DFT results

Na2Li3SbO5 [Cm] by SCAN (remark: doubtful: it includes the strain energy of another functional's geometry) → enthalpy of mixing ΔH_mix from the C2/m end members Li5SbO5 and Na5SbO5 59.16 meV per atom